First-principles data

Gd$_x$Y$_{1-x}$VO$_4$ (x = 0.25) [No. 141], substitutionally disordered alloy by DFT-r2SCAN → average gadolinium–oxygen nearest-neighbour (NN) separation 2.40 Å, average yttrium–oxygen nearest-neighbour (NN) separation 2.37 Å